Computed values

compound	system	method	remark	infrared intensity (per cell, field normal to the surface) [km/mol]
(101) surface of α-cristobalite SiO2 with 4.9 Q³ silanols/nm²	band of the umbrella of CH3 bonded to C (mixed with the bend of CH bonded to two C and Ru; C-C stretch of CH bonded to two C and Ru; 2 modes per cell) at the reacting site before the step O-Ru(EtCp)* + N2H4 → O-Ru(NHNH2)* + EtCpH (earlier: Ru(EtCp)(dmpd) binds at O-H and loses dmpd as Hdmpd; dmpd = 2,4-dimethylpentadienyl), 1.6 nm² cell	r²SCAN+rVV10	not checked against measurements	0.1